First-principles data

[DD-r2SCANH] Cs₂PdO₂ (Immm): theoretical band gap = 2.7 eV
[HSE06] Rb₂SiSb₂ (Ibam), +1% biaxial strain in the (010) plane, other dimensions held: theoretical band gap = 1.2 eV